| Formula | Symmetry | System | Method | Remark | Result | experiment |
|---|---|---|---|---|---|---|
| CsMgI3 | P63/mmc | - | r2SCAN+rVV10 | - | formation enthalpy -1.48 eV per atom | - |
| CuGe3La | P2/m | - | DFT-r2SCAN | - | calculated energy band gap 0.00 eV | - |
| GeMg7NaO32V15 | P1 | - | r2SCAN+U | - | V/N 10.8 Å^3/atom | - |
| KRh2GeO6 | P21/m | - | DFT-r2SCAN | the magnetic order is undecided | maximum on-site magnetic moment 0.32 μB; volume magnetization μ0M 0.00 T; ferromagnetic stabilization energy relative to the lowest competing magnetic order 0.0 meV per magnetic atom | - |
| CuGaO2 | Pna2_1 | - | DD-r2SCANH with spin-orbit coupling | - | difference between the lowest direct and fundamental band gaps (E_dir − Eg) in DD-r2SCANH 0.12 eV | - |
| Cu16LiO24Sr7 | Pmm2 | - | r2SCAN+U | - | formation enthalpy -1.50 eV per atom | - |
| Fe3MnPd5 | C2 | - | DFT-r2SCAN | the magnetic order is undecided | maximum on-site magnetic moment 4.07 μB; volume magnetization μ0M 0.55 T; magnitude of the spin polarization at the Fermi level 47 %; ferromagnetic stabilization energy relative to the lowest competing magnetic order 0.0 meV per magnetic atom | - |
| Mg6VO8 | Fm-3m | - | r2SCAN+U | - | energy to create one oxygen vacancy on a crystal facet 4.50 eV | - |
| AgScHfO4 | Pmc21 | - | TASK | - | excess of the minimum direct energy gap over Eg (DFT, TASK functional) 0.05 eV | - |
| CaCo3O6 | Cmcm | - | DFT-r2SCAN | - | bulk modulus 133 GPa | - |
| Ta3Nb2S2 | I4/mmm | - | DFT-r2SCAN | - | magnetization M 0.00 μB per atom | - |
| P5Pd6S7 | P1 | - | DFT-r2SCAN | - | magnetization M 0.00 μB per atom | - |
| AlO3Sc perovskite | Pnma | potassium interstitial | r2SCAN, against HSE06's band edges | - | defect donor level below the conduction band edge 2.66 eV; deepest defect level measured from the nearest band edge 2.66 eV | - |
| CoFe3Sc2(0001) surface | R-3m | - | DFT-r2SCAN | - | specific surface energy 2.23 J m-2 | - |
| half-Heusler PtSbSc | F-43m | - | DFT-HSE06 | - | calculated min. direct gap 1.31 eV; calculated Eg^SOC 0.78 eV | - |
| Ni5Si4(11-3) surface | P2_1/m | spin-unpolarized | DFT-r2SCAN | - | specific surface energy 1.87 J m-2 | - |
| Cu2Te2Tl | I4/mmm | - | r2SCAN+rVV10 | - | formation enthalpy -0.18 eV per atom | formation enthalpy = -92 kJ/mol, or -0.191 eV/atom (298 K, EMF) |
| O6SbWY | P2_12_12_1 | - | DFT-HSE06 | - | calculated energy band gap 3.62 eV | - |
| Ga2SSe | P6_3mc | - | HSE06+D3 | - | magnetization M 0.00 μB per atom | - |
| IrMgNaTa | P4/nmm | - | DFT-r2SCAN | - | Wulff-shape surface energy Σγ_hkl A_hkl/ΣA_hkl 0.62 J m-2; percentage of total facet area from the dominant form in the equilibrium morphology 62 %; flatness of the Wulff polyhedron 3.45; elongation of the Wulff polyhedron 1; sphericity of the Wulff shape 0.71; formation energy E_f of 5 nm NPs -0.200 eV per atom | - |
| O4RuTa | C2/m | spin-unpolarized | DFT-r2SCAN | - | D_calc 8.58 g/cc; cohesive energy 6.39 eV per atom; DOS(EF) 0.534 per eV per atom | - |
| Co3Pt | P2/c | - | DFT-r2SCAN | - | magnetization M 1.49 μB per atom | - |
| C3Ga2Li2 | P-3m1 | - | r2SCAN+rVV10 | - | V/N 13.9 Å^3/atom | - |
| Ga2O9Sn2Ti2 | Pbcn | - | DFT-r2SCAN | - | formation enthalpy -2.34 eV per atom | - |